{"formula": "tetragonal Ni2 O1 Te1", "sg": "P4/mmm", "xc": "CHGNet 0.3.0 (machine-learned potential)", "remark": "not the ground state", "elastic constant C11 [GPa]": 195.8, "elastic constant C12 [GPa]": 164.6, "elastic constant C13 [GPa]": 42.72, "elastic constant C33 [GPa]": 312.5, "elastic constant C44 [GPa]": -19.81}
{"formula": "cubic Au1 Ca2 N1", "sg": "Fm-3m", "xc": "PBE", "remark": "doubtful: the cell is unstable against strain in DFT", "elastic constant C11 [GPa]": 158.9, "elastic constant C12 [GPa]": 13.99, "elastic constant C44 [GPa]": -23.81}